Relaxed structures from a DFT study of V on Si's site at the Si core of the Frank partial of vacancy type in SiC (P63mc)

They can include metastable forms and reference structures, such as a clean host or a free molecule. Learned potentials proposed many of the starting structures, and made any amorphous part.

The defect in the dipole's cell (C360Si359V, net moment 1 μB), relaxed in r2SCAN:
720
Lattice="15.9459 -19.0004 0.0069 16.0182 19.0004 0.1043 0 0 12.3107" pbc="T T T"
C 14.196 -6.486 0.049
C 19.49 -6.544 0.07
Si 15.984 -5.926 0.062
Si 21.243 -5.864 0.074
C 16.028 -4.053 0.102
C 21.257 -3.998 0.095
C 10.709 -3.706 0.068
Si 17.795 -3.436 0.111
Si 12.549 -3.335 0.104
C 8.989 2.864 0.12
Si 21.249 3.991 0.148
C 10.689 5.603 0.117
Si 7.118 5.745 0.066
C 16.011 5.93 0.124
C 21.276 5.852 0.107
Si 12.458 6.374 0.12
Si 17.771 6.572 0.116
C 7.129 7.652 0.064
C 12.469 8.252 0.097
C 17.769 8.464 0.091
Si 10.661 8.68 0.087
Si 15.992 9.078 0.091
C 10.666 10.562 0.065
C 17.874 -1.563 0.151
C 12.692 -1.51 0.188
Si 10.981 -0.87 0.237
Si 16.134 -0.934 0.162
Si 21.361 -0.913 0.151
C 16.127 0.931 0.195
Si 14.391 1.55 0.209
Si 19.541 1.552 0.224
C 14.295 3.41 0.164
C 19.494 3.422 0.157
Si 10.734 3.745 0.155
Si 16.033 4.057 0.154
C 11.043 0.918 0.296
C 21.278 0.917 0.305
Si 9.223 1.024 0.399
Si 6.354 0.231 1.222
C 4.491 -0.357 1.343
C 25.257 0.461 1.346
C 7.998 -3.315 1.406
C 2.627 -2.901 1.443
Si 4.456 -2.305 1.416
Si 0.787 0.322 1.423
C 16.781 -16.755 1.467
C 18.617 -14.202 1.518
C 13.23 -14.04 1.499
Si 15.028 -13.493 1.511
Si 20.408 -13.522 1.547
C 15.038 -11.578 1.541
C 9.729 -11.096 1.517
Si 13.283 -10.821 1.535
C 7.942 -8.384 1.5
Si 11.506 -8.145 1.538
C 6.163 -5.672 1.476
Si 7.969 -5.221 1.461
Si 24.23 -1.104 1.538
C 30.891 -0.307 1.535
Si 27.184 0.531 1.478
C 6.348 2.285 1.479
Si 2.663 2.876 1.468
C 20.407 -11.594 1.573
Si 18.612 -11.003 1.561
C 18.679 -9.108 1.583
C 13.256 -8.928 1.554
C 23.929 -8.748 1.601
V 16.828 -8.461 1.569
Si 22.124 -8.306 1.596
C 16.856 -6.499 1.61
C 22.122 -6.437 1.611
C 11.518 -6.263 1.556
Si 18.628 -5.926 1.616
Si 13.339 -5.83 1.592
Si 23.869 -5.711 1.601
C 18.654 -4.055 1.644
C 13.398 -3.982 1.639
C 23.846 -3.89 1.598
Si 20.402 -3.4 1.643
Si 9.816 -3.01 1.61
Si 25.5 -2.977 1.592
C 29.11 -2.934 1.565
C 27.363 2.52 1.561
Si 29.185 3.024 1.573
Si 8.038 3.306 1.632
Si 23.877 3.802 1.578
C 8.029 5.217 1.618
C 23.932 5.648 1.588
Si 25.753 6.005 1.6
Si 9.778 6.096 1.647
Si 20.415 6.51 1.644
C 9.799 7.98 1.629
Si 7.984 8.373 1.606
C 15.124 8.422 1.635
C 20.417 8.392 1.621
Si 23.993 8.726 1.608
Si 13.33 8.94 1.631
Si 18.655 9.078 1.625
C 13.321 10.84 1.608
C 18.641 10.977 1.606
Si 11.512 11.297 1.602
Si 22.2 11.418 1.601
Si 16.858 11.633 1.604
C 11.497 13.213 1.589
C 16.841 13.556 1.582
Si 13.218 14.087 1.58
Si 18.638 14.174 1.575
Si 14.971 16.754 1.553
Si 15.183 -3.417 1.651
C 15.279 -1.552 1.699
C 20.494 -1.541 1.684
Si 13.551 -0.915 1.725
Si 18.733 -0.936 1.695
Si 16.96 1.562 1.733
C 11.68 3.32 1.706
C 16.897 3.439 1.697
C 22.093 3.36 1.691
Si 13.411 3.989 1.698
Si 18.642 4.056 1.692
C 13.372 5.84 1.664
C 18.641 5.932 1.659
Si 15.126 6.536 1.659
C 9.95 -1.179 1.805
C 13.569 0.927 1.758
C 18.698 0.928 1.753
Si 11.829 1.506 1.809
Si 22.168 1.515 1.883
C 8.764 -0.068 2.047
C 7.281 -0.558 2.611
Si 24.479 1.276 2.833
Si 7.179 -2.508 2.9
Si 3.565 0.305 2.916
C 14.039 -16.693 3.003
Si 15.872 -16.1 3.012
C 15.912 -14.175 3.046
Si 12.38 -13.298 3.043
Si 8.843 -7.846 3.04
C 8.831 -5.947 3.018
Si 5.311 -4.946 3.006
C 5.345 -3.002 2.966
C 1.717 -0.325 2.952
C 28.057 -0.271 3.039
C 3.585 2.236 2.998
Si 5.404 2.907 3.026
Si 17.713 -13.559 3.061
C 17.717 -11.639 3.093
C 12.382 -11.383 3.069
Si 15.937 -10.987 3.091
Si 21.268 -10.885 3.122
Si 10.635 -10.566 3.059
C 21.268 -8.996 3.137
C 10.594 -8.675 3.071
Si 14.159 -8.361 3.107
Si 19.491 -8.432 3.137
Si 24.802 -8.042 3.141
C 14.196 -6.484 3.13
C 24.802 -6.17 3.139
Si 10.66 -5.569 3.095
Si 26.523 -5.269 3.134
C 10.709 -3.706 3.146
Si 22.994 -3.316 3.137
C 26.494 -3.339 3.128
Si 28.158 -2.334 3.099
C 23.157 -1.42 3.11
Si 29.959 0.354 3.071
C 24.697 3.094 3.095
Si 26.542 3.326 3.111
C 5.383 4.869 3.08
C 26.6 5.248 3.135
Si 7.118 5.745 3.144
Si 23.074 6.332 3.139
C 7.129 7.652 3.143
C 23.076 8.206 3.145
C 10.666 10.562 3.143
C 21.302 10.849 3.143
C 15.975 10.981 3.147
Si 14.175 11.552 3.142
Si 19.537 11.588 3.141
C 14.148 13.493 3.122
C 19.527 13.508 3.119
Si 15.928 14.188 3.117
C 15.902 16.117 3.095
Si 17.726 16.75 3.083
C 15.887 -9.103 3.161
C 19.491 -6.544 3.154
Si 15.985 -5.922 3.158
Si 21.243 -5.864 3.155
C 16.028 -4.05 3.19
C 21.257 -3.998 3.173
Si 17.795 -3.435 3.19
Si 12.549 -3.335 3.183
C 17.875 -1.563 3.23
Si 16.134 -0.934 3.241
Si 21.361 -0.913 3.23
C 8.989 2.864 3.197
C 14.295 3.41 3.242
C 19.494 3.422 3.235
Si 10.734 3.745 3.232
Si 21.249 3.991 3.225
Si 16.033 4.057 3.232
C 10.689 5.603 3.194
C 16.011 5.93 3.202
C 21.276 5.852 3.184
Si 12.458 6.374 3.198
Si 17.771 6.572 3.194
C 12.469 8.252 3.175
C 17.769 8.464 3.169
Si 10.661 8.68 3.165
Si 21.321 8.958 3.156
Si 15.992 9.078 3.169
C 12.692 -1.51 3.266
Si 10.981 -0.87 3.315
C 16.127 0.931 3.273
Si 14.391 1.55 3.287
Si 19.541 1.551 3.302
C 11.043 0.918 3.373
C 21.278 0.917 3.383
Si 9.223 1.024 3.477
Si 6.354 0.232 4.3
C 4.491 -0.357 4.421
C 25.257 0.461 4.424
C 16.781 -16.755 4.545
Si 7.968 -5.221 4.539
C 7.997 -3.315 4.483
C 2.627 -2.901 4.52
Si 4.456 -2.305 4.494
Si 0.787 0.323 4.501
Si 2.663 2.876 4.545
C 18.617 -14.202 4.597
C 13.229 -14.041 4.577
Si 15.028 -13.496 4.592
Si 20.406 -13.519 4.625
C 15.035 -11.582 4.625
C 9.729 -11.097 4.595
Si 18.608 -10.996 4.639
Si 13.282 -10.823 4.614
C 13.248 -8.929 4.638
C 7.941 -8.384 4.578
Si 11.504 -8.144 4.619
C 11.517 -6.263 4.635
C 6.163 -5.672 4.553
C 29.11 -2.934 4.643
Si 24.23 -1.104 4.616
C 30.891 -0.307 4.613
Si 27.184 0.531 4.555
C 6.348 2.285 4.556
C 27.363 2.52 4.639
Si 14.971 16.754 4.631
C 20.401 -11.588 4.651
C 18.599 -9.095 4.66
C 23.932 -8.748 4.681
Si 16.828 -8.457 4.66
Si 22.128 -8.305 4.678
C 16.845 -6.568 4.687
C 22.123 -6.437 4.691
Si 18.613 -5.936 4.694
Si 13.337 -5.829 4.671
Si 23.87 -5.711 4.679
C 18.648 -4.063 4.722
C 13.397 -3.98 4.718
C 23.846 -3.89 4.676
Si 15.181 -3.413 4.732
Si 20.398 -3.404 4.72
Si 9.816 -3.01 4.688
Si 25.5 -2.977 4.67
Si 29.185 3.024 4.651
Si 8.038 3.307 4.71
Si 23.877 3.802 4.655
C 8.029 5.217 4.696
C 23.932 5.648 4.666
C 13.372 5.84 4.741
C 18.641 5.932 4.736
Si 25.753 6.005 4.678
Si 9.778 6.096 4.725
Si 15.126 6.536 4.737
Si 20.415 6.51 4.721
C 9.799 7.979 4.707
Si 7.984 8.373 4.684
C 15.124 8.422 4.712
C 20.417 8.392 4.699
Si 23.993 8.726 4.685
Si 13.33 8.94 4.709
Si 18.655 9.078 4.703
C 13.321 10.84 4.685
C 18.641 10.977 4.683
Si 11.513 11.297 4.68
Si 22.2 11.418 4.679
Si 16.858 11.633 4.681
C 11.497 13.213 4.667
C 16.841 13.556 4.66
Si 13.218 14.087 4.658
Si 18.638 14.174 4.653
C 15.277 -1.55 4.779
C 20.492 -1.543 4.762
Si 13.55 -0.914 4.804
Si 18.733 -0.936 4.773
C 13.569 0.928 4.836
C 18.698 0.928 4.831
Si 16.96 1.562 4.811
C 11.68 3.321 4.784
C 16.897 3.439 4.775
C 22.093 3.36 4.769
Si 13.411 3.989 4.775
Si 18.642 4.056 4.77
C 9.95 -1.179 4.883
Si 11.829 1.507 4.887
Si 22.168 1.515 4.961
C 8.764 -0.068 5.124
C 7.281 -0.558 5.688
Si 24.478 1.276 5.91
C 5.345 -3.002 6.044
Si 7.179 -2.508 5.977
C 1.717 -0.326 6.03
Si 3.565 0.305 5.993
C 14.039 -16.693 6.081
Si 15.872 -16.101 6.09
C 15.913 -14.177 6.124
Si 17.711 -13.558 6.139
Si 12.38 -13.298 6.12
C 12.38 -11.384 6.147
Si 10.634 -10.567 6.137
C 10.592 -8.675 6.15
Si 8.841 -7.846 6.118
C 8.83 -5.947 6.096
Si 5.311 -4.945 6.084
C 28.058 -0.271 6.117
Si 29.959 0.355 6.149
C 3.585 2.237 6.076
Si 5.403 2.908 6.104
C 17.716 -11.638 6.17
Si 15.94 -10.972 6.164
Si 21.265 -10.885 6.199
C 15.933 -9.075 6.19
C 21.254 -8.996 6.208
Si 14.173 -8.366 6.178
Si 19.475 -8.435 6.206
Si 24.803 -8.041 6.22
C 14.195 -6.487 6.206
C 19.483 -6.547 6.229
C 24.803 -6.17 6.217
Si 15.981 -5.929 6.227
Si 21.238 -5.866 6.231
Si 10.659 -5.569 6.173
Si 26.524 -5.269 6.212
C 10.708 -3.706 6.223
Si 22.992 -3.316 6.214
C 26.495 -3.339 6.206
Si 28.158 -2.334 6.177
C 23.156 -1.42 6.188
C 24.697 3.094 6.173
Si 26.542 3.325 6.188
C 5.382 4.871 6.157
C 26.6 5.248 6.212
Si 7.118 5.745 6.222
Si 23.074 6.331 6.217
C 7.128 7.653 6.22
C 23.075 8.206 6.223
C 17.769 8.464 6.246
Si 10.661 8.68 6.243
Si 21.32 8.958 6.233
Si 15.992 9.078 6.246
C 10.666 10.562 6.221
C 21.302 10.849 6.22
C 15.975 10.981 6.224
Si 14.176 11.552 6.22
Si 19.537 11.588 6.218
C 14.148 13.493 6.2
C 19.527 13.508 6.196
Si 15.929 14.188 6.195
C 15.902 16.117 6.172
Si 17.727 16.75 6.16
C 16.031 -4.058 6.262
C 21.254 -3.999 6.251
Si 17.795 -3.437 6.267
Si 12.548 -3.335 6.261
C 17.874 -1.564 6.307
C 12.691 -1.51 6.344
Si 16.134 -0.933 6.319
Si 21.36 -0.914 6.307
C 8.989 2.864 6.275
C 14.295 3.41 6.319
C 19.494 3.422 6.313
Si 10.734 3.745 6.31
Si 21.249 3.991 6.303
Si 16.033 4.057 6.31
C 10.689 5.603 6.272
C 16.011 5.93 6.28
C 21.276 5.852 6.262
Si 12.459 6.374 6.275
Si 17.771 6.572 6.271
C 12.47 8.252 6.253
Si 10.98 -0.87 6.393
C 16.127 0.931 6.351
Si 14.391 1.551 6.365
Si 19.541 1.552 6.379
C 11.043 0.918 6.451
C 21.277 0.916 6.461
Si 9.223 1.024 6.554
Si 6.354 0.232 7.378
C 4.491 -0.357 7.499
C 25.257 0.461 7.501
C 16.781 -16.756 7.622
C 6.163 -5.672 7.631
Si 7.968 -5.221 7.617
C 7.997 -3.315 7.561
C 2.627 -2.901 7.598
Si 4.456 -2.305 7.572
Si 0.788 0.322 7.578
Si 27.184 0.531 7.633
C 6.348 2.285 7.634
Si 2.663 2.877 7.623
C 18.617 -14.201 7.674
C 13.231 -14.039 7.654
Si 15.03 -13.491 7.666
Si 20.406 -13.519 7.702
C 15.039 -11.572 7.696
C 20.401 -11.588 7.729
C 9.728 -11.097 7.672
Si 18.607 -10.997 7.716
Si 13.283 -10.823 7.69
C 18.598 -9.097 7.736
C 13.261 -8.93 7.709
Si 16.829 -8.457 7.732
C 7.939 -8.384 7.656
Si 11.508 -8.145 7.693
C 11.518 -6.263 7.712
Si 13.338 -5.831 7.747
Si 25.499 -2.977 7.748
C 29.11 -2.934 7.721
Si 24.229 -1.104 7.694
C 30.891 -0.307 7.691
C 27.364 2.521 7.717
Si 29.186 3.025 7.729
Si 23.877 3.801 7.733
C 23.931 5.648 7.743
C 11.498 13.213 7.744
C 16.841 13.556 7.737
Si 13.218 14.087 7.736
Si 18.638 14.174 7.73
Si 14.971 16.754 7.708
C 23.927 -8.748 7.756
Si 22.121 -8.306 7.751
C 16.845 -6.568 7.76
C 22.12 -6.438 7.766
Si 18.611 -5.937 7.77
Si 23.868 -5.711 7.756
C 18.647 -4.064 7.799
C 13.397 -3.982 7.795
C 23.845 -3.89 7.753
Si 15.182 -3.417 7.807
Si 20.397 -3.405 7.798
Si 9.816 -3.009 7.765
C 20.492 -1.544 7.84
Si 8.038 3.307 7.788
C 22.093 3.36 7.846
Si 18.642 4.056 7.847
C 8.029 5.217 7.774
C 13.373 5.84 7.819
C 18.641 5.932 7.814
Si 25.753 6.005 7.756
Si 9.777 6.096 7.802
Si 15.126 6.536 7.814
Si 20.415 6.51 7.799
C 9.798 7.98 7.784
Si 7.983 8.373 7.761
C 15.124 8.422 7.79
C 20.417 8.392 7.777
Si 23.992 8.726 7.763
Si 13.33 8.94 7.787
Si 18.655 9.078 7.781
C 13.321 10.84 7.763
C 18.641 10.977 7.761
Si 11.514 11.297 7.757
Si 22.199 11.418 7.757
Si 16.858 11.634 7.759
C 15.278 -1.553 7.855
Si 13.551 -0.914 7.881
Si 18.733 -0.937 7.85
C 13.569 0.927 7.913
C 18.698 0.928 7.908
Si 16.96 1.563 7.889
C 11.68 3.321 7.862
C 16.897 3.439 7.852
Si 13.411 3.989 7.853
C 9.949 -1.179 7.96
Si 11.829 1.506 7.964
Si 22.168 1.514 8.038
C 8.764 -0.068 8.202
C 7.281 -0.557 8.766
Si 24.478 1.275 8.988
C 5.344 -3.002 9.122
Si 7.179 -2.508 9.055
C 1.717 -0.326 9.107
Si 3.565 0.305 9.071
C 14.039 -16.693 9.158
Si 15.872 -16.101 9.166
C 15.912 -14.178 9.199
Si 17.711 -13.558 9.216
Si 12.38 -13.298 9.197
C 17.715 -11.638 9.248
C 12.379 -11.385 9.223
Si 15.939 -10.973 9.24
Si 10.634 -10.567 9.214
C 10.591 -8.675 9.223
Si 8.841 -7.846 9.193
C 8.83 -5.947 9.173
Si 10.659 -5.569 9.25
Si 5.311 -4.945 9.162
C 28.057 -0.271 9.194
Si 29.958 0.354 9.226
C 3.585 2.236 9.153
Si 5.403 2.908 9.181
C 5.382 4.871 9.234
Si 17.727 16.75 9.238
Si 21.265 -10.885 9.277
C 15.932 -9.077 9.257
C 21.254 -8.996 9.284
Si 14.173 -8.366 9.255
Si 19.474 -8.435 9.28
Si 24.803 -8.041 9.295
C 14.195 -6.488 9.283
C 19.483 -6.547 9.305
C 24.803 -6.17 9.293
Si 15.981 -5.93 9.301
Si 21.238 -5.866 9.308
Si 26.524 -5.269 9.289
C 16.031 -4.059 9.339
C 21.254 -3.999 9.328
C 10.708 -3.706 9.3
Si 17.795 -3.437 9.345
Si 12.548 -3.335 9.337
Si 22.992 -3.316 9.291
C 26.494 -3.339 9.283
Si 28.158 -2.334 9.255
C 23.156 -1.42 9.265
C 24.697 3.094 9.25
Si 26.542 3.325 9.266
C 26.599 5.248 9.29
C 10.689 5.603 9.35
Si 7.117 5.745 9.299
C 21.276 5.852 9.34
Si 23.074 6.331 9.294
Si 17.771 6.572 9.349
C 7.127 7.653 9.297
C 23.076 8.206 9.301
C 12.47 8.252 9.33
C 17.769 8.464 9.324
Si 10.661 8.68 9.32
Si 21.32 8.958 9.311
Si 15.992 9.078 9.324
C 10.666 10.562 9.297
C 21.302 10.849 9.298
C 15.975 10.981 9.302
Si 14.176 11.552 9.298
Si 19.537 11.588 9.296
C 14.148 13.493 9.278
C 19.527 13.508 9.274
Si 15.929 14.188 9.273
C 15.902 16.117 9.25
C 17.874 -1.564 9.385
C 12.691 -1.51 9.421
Si 16.134 -0.934 9.395
Si 21.359 -0.914 9.385
C 16.127 0.931 9.428
Si 14.391 1.55 9.442
C 8.989 2.864 9.353
C 14.295 3.41 9.397
C 19.494 3.422 9.391
Si 10.734 3.745 9.388
Si 21.249 3.991 9.381
Si 16.033 4.057 9.387
C 16.011 5.93 9.357
Si 12.459 6.374 9.353
Si 10.98 -0.87 9.47
C 11.043 0.918 9.529
C 21.277 0.916 9.538
Si 19.541 1.551 9.457
Si 9.223 1.024 9.632
Si 6.354 0.232 10.455
C 7.997 -3.315 10.639
Si 4.456 -2.305 10.649
C 4.491 -0.357 10.576
C 25.257 0.461 10.579
C 16.781 -16.755 10.7
C 13.229 -14.042 10.731
Si 15.027 -13.497 10.74
C 9.729 -11.097 10.75
C 7.941 -8.384 10.733
C 6.163 -5.672 10.708
Si 7.968 -5.221 10.694
C 2.627 -2.901 10.676
Si 0.787 0.322 10.656
Si 27.184 0.53 10.711
C 6.348 2.285 10.711
Si 2.663 2.876 10.7
C 18.617 -14.202 10.751
Si 20.406 -13.519 10.78
C 15.033 -11.586 10.765
C 20.401 -11.588 10.807
Si 18.607 -10.997 10.794
Si 13.281 -10.824 10.765
C 18.598 -9.096 10.813
C 13.246 -8.93 10.779
C 23.931 -8.748 10.831
Si 16.826 -8.46 10.803
Si 22.127 -8.305 10.825
Si 11.503 -8.145 10.767
C 16.845 -6.57 10.835
C 22.123 -6.437 10.842
C 11.517 -6.263 10.789
Si 18.612 -5.937 10.847
Si 13.337 -5.83 10.824
Si 23.869 -5.711 10.833
C 23.846 -3.89 10.83
Si 9.816 -3.01 10.843
Si 25.499 -2.977 10.825
C 29.11 -2.934 10.798
Si 24.229 -1.104 10.771
C 30.891 -0.307 10.768
C 27.363 2.52 10.794
Si 29.184 3.024 10.806
Si 23.877 3.802 10.811
C 23.932 5.648 10.821
Si 25.753 6.005 10.833
Si 7.984 8.373 10.838
Si 23.993 8.726 10.841
C 13.321 10.84 10.841
C 18.641 10.977 10.839
Si 11.513 11.297 10.835
Si 22.2 11.418 10.834
Si 16.858 11.633 10.837
C 11.497 13.213 10.822
C 16.841 13.556 10.815
Si 13.218 14.087 10.813
Si 18.638 14.174 10.808
Si 14.971 16.754 10.786
C 18.647 -4.064 10.877
C 13.397 -3.981 10.871
Si 15.181 -3.414 10.882
Si 20.398 -3.405 10.876
C 15.278 -1.55 10.931
C 20.492 -1.544 10.917
Si 18.733 -0.937 10.928
Si 8.038 3.307 10.865
C 11.68 3.321 10.939
C 16.897 3.439 10.93
C 22.093 3.36 10.924
Si 13.411 3.989 10.931
Si 18.642 4.056 10.925
C 8.029 5.217 10.851
C 13.372 5.84 10.897
C 18.641 5.932 10.892
Si 9.778 6.096 10.88
Si 15.126 6.536 10.892
Si 20.415 6.51 10.877
C 9.799 7.98 10.861
C 15.124 8.422 10.868
C 20.417 8.392 10.854
Si 13.33 8.94 10.864
Si 18.655 9.078 10.858
C 9.95 -1.179 11.038
Si 13.55 -0.914 10.958
C 13.569 0.927 10.991
C 18.698 0.928 10.986
Si 11.829 1.506 11.042
Si 16.96 1.562 10.966
Si 22.168 1.515 11.116
C 8.764 -0.068 11.28
C 7.281 -0.558 11.844
Si 7.179 -2.508 12.133
Si 3.565 0.305 12.149
Si 24.478 1.276 12.065
C 14.039 -16.693 12.236
Si 15.872 -16.101 12.244
Si 5.311 -4.946 12.24
C 5.345 -3.002 12.199
C 1.717 -0.325 12.185
C 3.585 2.236 12.231
C 15.911 -14.176 12.277
Si 17.712 -13.56 12.293
Si 12.38 -13.298 12.275
C 17.716 -11.64 12.325
C 12.382 -11.383 12.302
Si 15.934 -10.99 12.309
Si 10.635 -10.566 12.292
C 15.88 -9.111 12.28
C 10.594 -8.675 12.302
Si 14.157 -8.364 12.324
Si 8.843 -7.846 12.272
C 8.831 -5.947 12.251
Si 10.66 -5.569 12.328
Si 28.158 -2.334 12.332
C 23.157 -1.42 12.343
C 28.057 -0.271 12.272
Si 29.958 0.354 12.304
Si 5.404 2.907 12.258
C 24.697 3.094 12.328
Si 26.542 3.325 12.344
C 5.383 4.869 12.311
C 15.902 16.117 12.328
Si 17.726 16.75 12.316
Si 21.268 -10.885 12.353
C 21.268 -8.996 12.355
Si 19.491 -8.432 12.35
Si 24.802 -8.042 12.373
C 24.802 -6.17 12.371
Si 26.523 -5.269 12.367
Si 22.994 -3.316 12.369
C 26.494 -3.339 12.361
C 26.6 5.248 12.368
Si 23.074 6.332 12.372
C 23.076 8.206 12.378
Si 21.321 8.958 12.389
C 21.302 10.849 12.376
C 15.975 10.981 12.38
Si 14.175 11.552 12.375
Si 19.537 11.588 12.374
C 14.148 13.493 12.355
C 19.527 13.508 12.352
Si 15.928 14.188 12.35
